DFT results

Q: What does mBEEF give for Mo2Ag2Cu in No. 107 (uniaxial strain ∥ [001]: +1.6%)?
A: The electronic DOS in a window of about ±0.2 eV centered on the Fermi energy is 0.680 states/eV per atom.

Q: What does HSE give for MgNiCuSn in No. 216?
A: The electronic DOS in a window of about ±0.2 eV centered on the Fermi energy is 0.223 states/eV per atom, the mean magnitude of the group velocity on the Fermi surface is 11.81 10⁵ m/s, the GH is 45.23 GPa, the aggregate Young's modulus Y (VRH) is 118.7 GPa, the c11 is 133.1 GPa and the c12 is 91.37 GPa.

Q: What does LDA give for LuMo5 in P4/mmm (on the lattice of LaMo5)?
A: The electronic DOS in a window of about ±0.2 eV centered on the Fermi energy is 0.845 states/eV per atom.

Q: What does OFR2 give for Co2TaAl3 in No. 65?
A: The electronic DOS in a window of about ±0.2 eV centered on the Fermi energy is 0.678 states/eV per atom.

Task: estimate the rev-vdW-DF2 result for GeAs2STe3 in R3m (on the lattice of GeSb2STe3).
Answer: electronic DOS in a window of about ±0.2 eV centered on the Fermi energy 0.041 states/eV per atom

Task: estimate the HSE result for Hf2NiAu in No. 99.
Answer: electronic DOS in a window of about ±0.2 eV centered on the Fermi energy 0.466 states/eV per atom and mean magnitude of the group velocity on the Fermi surface 5.003 10⁵ m/s

Task: estimate the HSE result for BaCu2As2 in No. 129.
Answer: electronic DOS in a window of about ±0.2 eV centered on the Fermi energy 0.312 states/eV per atom

Task: estimate the HSE result for PbSi3Ge4 in No. 160.
Answer: electronic DOS in a window of about ±0.2 eV centered on the Fermi energy 0.066 states/eV per atom